Calculated properties

We ran r²SCAN on the (110) surface of YTaO4 (Pmn21) (9.7 Å film) (remark: doubtful: the cells may differ in a second way, such as a distortion that only some of them made, so their differences needn't come from the stated change) and found that its ionization energy is 5.94 eV.
When a (010)-oriented surface of monoclinic ZnCaAs (C2/m) (slab thickness = 4.2 Å) is calculated with TM, the ionization energy is 3.12 eV.
When a (100)-oriented surface of tetragonal Mg5Se4Te (I-4m2) (slab thickness = 8.6 Å) is calculated with WC, the ionization energy is 5.50 eV.
When the (110) surface of KNa2P (Fm-3m) (10.1 Å film) is calculated with vdW-DF-cx, the ionization energy is 2.74 eV.